Calculated properties

Compound & Space group & Case & Theory & Remark & Result & expt. \\
\hline
HfSn₃Se₈ & R3̄m & - & PBEsol & - & mean atomic volume 26.1 Å³ per atom & - \\
WRe₃ & P6̄m2 & - & LDA & doubtful: it includes the strain energy of another functional's geometry & E_f 0.15 eV atom⁻¹ & - \\
ordered Cd₀.₂₅Mg₀.₂₅Zn₀.₅Se & P4̄2m & - & PBE0 & - & calculated band gap E_g 2.90 eV & - \\
GeSb₂S₄ & - & ultrathin sheet & LDA & doubtful & valence band maximum below the vacuum level 5.23 eV & - \\
hexagonal MnNiGe & P6₃/mmc & - & optB86b-vdW & - & mean atomic volume 12.4 Å³ per atom & - \\
GaP & - & - & MACE-MPA-0+D3(BJ) (machine-learned potential) & - & bulk modulus K 83 GPa & bulk modulus 88.8 GPa \\
ordered Ta₀.₅Nb₀.₅WS₂Se₂ & Pm & 2:2 superlattice & rev-vdW-DF2 & doubtful: it includes the strain energy of another functional's geometry & E_f -0.88 eV atom⁻¹ & - \\
ordered Mg₀.₅Cd₀.₅GeAs₂ & P222₁ & 2:2 superlattice & r2SCAN & - & density ρ 4.837 g cm⁻³; average nearest-neighbor distance 2.489 angstrom; cell parameter a 5.962 angstrom; b lattice parameter 11.21 angstrom; lattice constant c 5.978 angstrom; average distance from Cd to its 4 nearest neighbors 2.648 angstrom & - \\
Ta₂WCo & Fm3̄m & - & MACE-MPA-0 (machine-learned potential) & - & mean atomic volume 15.7 Å³ per atom & - \\
Ni2GeSi & Pmm2 & - & r2SCAN & doubtful: it includes the strain energy of another functional's geometry & E_f -0.24 eV atom⁻¹ & - \\
WTe2 & - & sheet, two layers, turned 180°, Te over W & HSE06 & - & calculated smallest direct gap 1.583 eV & - \\
HfScV₂Al₄Sb₄ & C222 & 2:2 superlattice & LDA & - & mean atomic volume 18.2 Å³ per atom & - \\
Bi₂Te₂S & - & ultrathin sheet, two monolayers in the same orientation, tellurium above sulfur & r2SCAN+rVV10 & - & valence band maximum below the vacuum level 5.44 eV & - \\
K₂TlInO₂Se₂ & Pmm2 & 2:2 superlattice & PBEsol & - & average distance from Tl to its 2 nearest neighbors 2.210 angstrom & - \\
MnFeCo₂Pd₂Ni₂ & Pmmm & 1:1 superlattice & PBE & - & net spin moment 1.43 Bohr magnetons per atom & - \\
ZrSnHf₂O₈ & Cmmm & 2:2 superlattice & PBE & - & E_f -3.03 eV atom⁻¹ & - \\
ordered ScAl₀.₅Ga₀.₅O₃ & R3 & - & MACE-MPA-0 (machine-learned potential) & - & G_H 87.39 GPa; VRH Young's modulus 224.7 GPa; elastic stiffness c11 336.1 GPa; elastic stiffness c12 156.0 GPa; elastic stiffness c13 97.03 GPa; elastic stiffness c33 240.9 GPa & - \\
ordered Mg₀.₂₅Cd₀.₂₅Zn₀.₅S₀.₇₅Te₀.₂₅ & Pmm2 & 1:1 superlattice & PBE & - & average distance from Mg to its 4 nearest neighbors 2.472 angstrom & - \\
ordered In₀.₅Ga₀.₅Se & - & ultrathin sheet, two monolayers stacked with a 180° twist, selenium over hollow sites & PBEsol & - & calculated band gap E_g 0.88 eV & - \\
ordered Ta₁.₅Nb₁.₅Sb & R3̄ & 2:2 superlattice & PBE & - & DOS within ~0.4 eV of E_F 0.523 states/eV per atom & - \\
Fe₂NiPtB₄ & Pm & 1:1 superlattice & PBEsol & - & DOS within ~0.4 eV of E_F 0.458 states/eV per atom; spin polarization around the Fermi energy -12.76 %; max. atomic spin moment m_s 0.432 μ_B & - \\
TiSe2 & - & sheet & PBE+D3(BJ) & - & WF 5.28 eV & - \\
Nb₆GaSb & Pm3̄ & 1:1 superlattice & PW91 & doubtful & DOS within ~0.4 eV of E_F 1.062 states/eV per atom & - \\
CoNiPtCu₃ & P3m1 & 1:1 superlattice & PBEsol & - & density ρ 11.71 g cm⁻³; average nearest-neighbor distance 2.485 angstrom; cell parameter a 2.581 angstrom; lattice constant c 12.37 angstrom; average distance from Ni to its 12 nearest neighbors 2.518 angstrom; average distance from Pt to its 12 nearest neighbors 2.628 angstrom & - \\